| Compound | Space group | Case | Functional | Electronic density of states near the Fermi level (within about 0.2 eV) [states/eV per atom] |
|---|---|---|---|---|
| BaPdGe3 | I4mm | at 0.5 GPa | hybrid DFT (HSE06) | 0.318 |
| Y1 Zn5 | P6/mmm | - | hybrid DFT (HSE06) | 0.297 |